Simulation summary

| Compound | System | Functional | Remark | Result |
|---|---|---|---|---|
| Ge(100)-(2×1), with one H on each dimer atom | etch step (*Ge)2(*GeH)GeF + H2O(g) → (*Ge)2GeF(OH) + *GeH2 (H2O breaking the Ge-Ge dimer bond), 1.28 nm² cell | r2SCAN+rVV10 | - | Ge-O distance at the transition state (a bond that the reaction forms) 2.07 Å; Ge-H distance at the transition state (a bond that the reaction forms) 2.38 Å; scissile O–H bond length in the transition structure 1.00 angstrom; scissile Ge–Ge bond length in the transition-state geometry 3.25 angstrom |
| Si$_{0.5}$Ge$_{0.5}$(100)-(2×1) with one H per dimer atom | etch step (*Si)2(*SiH)GeH + H2O(g) → (*Si)(*SiH)GeH(OH) + *SiH (H2O breaking the Ge-Si back bond), bonded neighbors of one Ge in the initial state: H (1.54 Å), Si (2.40 Å), Si (2.41 Å), Si (2.44 Å), lateral cell area 1.22 nm² | r2SCAN+rVV10 | one random arrangement of the alloy | interatomic Ge-O distance in the activated complex (bond made by the reaction) 1.97 angstrom; interatomic Si-H distance in the activated complex (bond made by the reaction) 1.94 angstrom; O-H separation at the saddle point (bond broken in the reaction) 1.10 angstrom; Ge-Si separation at the saddle point (bond broken in the reaction) 3.42 angstrom; lower bound on the imaginary-mode wavenumber of the transition state 175 cm^-1 |
| Si(111) with one H on each top Si atom | etch step (*Si)GeH(OH)2 + H2O(g) → *SiH + GeH(OH)3(g) (H2O breaking the last Ge-Si back bond), surface unit cell of 1.15 nm² | r2SCAN+rVV10 | - | interatomic Ge-O distance in the activated complex (bond made by the reaction) 1.98 angstrom; interatomic Si-H distance in the activated complex (bond made by the reaction) 2.15 angstrom; O-H separation at the saddle point (bond broken in the reaction) 1.03 angstrom; Ge-Si separation at the saddle point (bond broken in the reaction) 3.20 angstrom; lower bound on the imaginary-mode wavenumber of the transition state 139 cm^-1 |